Simulation summary

Formula  Symmetry  Case  Theory  Remark  Result
Al  Fm-3m  Ga on Al's site  RPBE  the same calculation in PBEsol missed its lab check  principal value of the isotropic elastic dipole tensor, P (positive = expansive) 0.8 eV
osbornite (titanium nitride)  -  substitutional zinc on the titanium site  RPBE  not checked against measurements  principal value of the isotropic elastic dipole tensor, P (positive = expansive) 2.1 eV
face-centered cubic platinum  -  substitutional germanium  PBEsol  this method missed its lab check  principal value of the isotropic elastic dipole tensor, P (positive = expansive) -0.7 eV
zinc blende gallium arsenide  F-43m  substitutional silicon on the gallium site, lowest-energy structure taken separately for each charge  DD-r2SCAN  -  isotropic elastic dipole in charge state +1 with the Fermi level at the VBM (positive for lattice expansion) -0.9 eV